| Compound | Space group | Case | Method | E_vac − E_CBM [eV] |
|---|---|---|---|---|
| platinum disulphide | P3̄m1 | two-dimensional (2D) nanosheet, 3 ML | DFT (PBE) | 4.6 |
| WSeTe | Imm2 | two-dimensional (2D) nanosheet, 1 ML | r²SCAN+rVV10 | 3.7 |